Computed values

According to r2SCAN-D4//PBE0-D3(BJ), the gas-phase reaction CoCp(CO)(N2) → CoCp(CO) + N2 (remark: this method missed its lab check; a ground state's spin is unsure) has a bond dissociation enthalpy at 298 K of 78.2 kJ/mol.
At the r2SCAN+rVV10 level, MeOH adsorbed on chlorinated monoclinic HfO2(-111), with 2.3 terminal Cl and 6.9 bridging Cl per nm² (molecularly adsorbed at 0.76 per nm²) (remark: not checked against measurements) shows an adsorption energy (negative if bound) of -0.53 eV.
At the B2GP-PLYP-D3(BJ)//ωB97X-D3(BJ) level, the gas-phase dissociative ionization e⁻ + WCl6 → WCl5⁺ + Cl + 2 e⁻ (remark: not checked against measurements) shows a thermochemical threshold energy at 0 K of 10.71 eV.
According to r2SCAN + T-matrix and Boltzmann transport, the point defect C_Ge in diamond-cubic germanium (uncharged) (remark: this method missed its lab check) has a lattice thermal conductivity at 300 K (1e17 defects/cm³) of 60.4 W/(m K), a lattice thermal conductivity at 300 K (1e18 defects/cm³) of 60.1 W/(m K), a lattice thermal conductivity at 300 K (1e19 defects/cm³) of 58.0 W/(m K), a lattice thermal conductivity at 300 K (1e20 defects/cm³) of 46.9 W/(m K) and a lattice thermal conductivity at 300 K (1e21 defects/cm³) of 26.2 W/(m K).
According to LAK on r2SCAN geometries, a Ga atom (bonded to 5 O; 3.75 Å from the defect) at an O vacancy (charge +2; the missing O was bonded to 3 In and 1 Ga; nearest metals Ga at 2.1 Å, In at 2.5 Å, In at 2.5 Å, In at 2.6 Å and Zn at 2.8 Å) in amorphous indium gallium zinc oxide with an atomic ratio of In:Ga:Zn = 4:1:1 (remark: such values missed their lab check; a learned potential made the glass) has a quadrupole coupling C_Q of ⁷¹Ga of 7.6 MHz.
At the r2SCAN level, fcc Cu(100) with 3.9 Cl atoms per nm², deposited at random and annealed (mean of 2 samples, 102 Å² surface cell) (remark: the samples are probably one ordered structure) shows a mean Cu-Cl bond length between added atoms and the substrate of 2.46 Å.
According to r2SCAN ΔSCF on r2SCAN+rVV10 geometries, a Cl atom (bonded to Hf; accepting an H bond from O; one of 4 alike) of intact adsorbed HfCl4 on hydroxylated α-Al2O3(0001), with 15.3 bridging OH per nm² (coverage 0.73 per nm²) (remark: not checked against measurements) has a core-level Cl 2p3/2 binding-energy shift (relative to Cl bonded to Hf in gaseous HfCl4) of -4.01 eV, an initial-state part of the Cl 2p3/2 shift (relative to Cl bonded to Hf in gaseous HfCl4) of -3.07 eV and a final-state (screening) part of the Cl 2p3/2 shift (relative to Cl bonded to Hf in gaseous HfCl4) of -0.94 eV.
At the binary-encounter-Bethe (BEB) theory on Hartree-Fock orbitals with an ωB97M-V threshold level, gaseous IrF2 (name: iridium difluoride) (remark: not checked against measurements; Hartree-Fock's electronic state may differ from DFT's) shows an electron-impact ionization rate coefficient (Maxwellian electrons, kT = 2 eV) of 7.7e-17 m³/s, an electron-impact ionization rate coefficient (Maxwellian electrons, kT = 3 eV) of 7.6e-16 m³/s, an electron-impact ionization rate coefficient (Maxwellian electrons, kT = 5 eV) of 6e-15 m³/s and an electron-impact ionization rate coefficient (Maxwellian electrons, kT = 10 eV) of 3.7e-14 m³/s.